Computed values

| Compound | Symmetry | Theory | Shear modulus [GPa] | Young's modulus of elasticity [GPa] |
|---|---|---|---|---|
| cesium thorium antimonide CsTh2Sb3 | P-3m1, #164 | r²SCAN+rVV10 | 21 | 54 |
| intermetallic MnNi2 | I41/amd, #141 | r²SCAN | 85 | 220 |
| barium tantalum oxide Ba6Ta5O18 | R-3m, #166 | r²SCAN | 70 | 179 |
| intermetallic BaLa4Dy4Ru6 | P4/mmm, #123 | r²SCAN | 10 | 27 |
| Sc2HfTaN4 | P4/mmm | r²SCAN | 188 | 457 |
| Hf9GeSi4 | I4/mcm, #140 | r²SCAN | 97 | 238 |
| La5CsGe2Te4 | P-3m1, #164 | r²SCAN | 22 | 56 |
| Ca5B3N6 | Im-3m, #229 | r²SCAN+rVV10 | 46 | 118 |
| nickel oxide Ni8O9 | P-31m, #162 | r²SCAN+U | 82 | 213 |
| magnesium titanium oxide Mg4TiO5 | I4/mmm, #139 | r²SCAN | 118 | 289 |
| Co2InSe2 | I4/mmm | r²SCAN+rVV10 | 24 | 61 |
| intermetallic VRu2 | Pnma, #62 | r²SCAN | 121 | 319 |